[DFT-r2SCAN] V2AlC (P63/mmc), MAX-phase structure, in shear on (0001) along [1-100], other stresses relaxed: distance between the V-Al neighbours that the load stretches most (at 12.2% shear strain) = 3.092 Å, distance between the V-Al neighbours that the load stretches most (at 13.1% shear strain) = 3.150 Å, distance between the V-Al neighbours that the load stretches most (at 14% shear strain) = 3.228 Å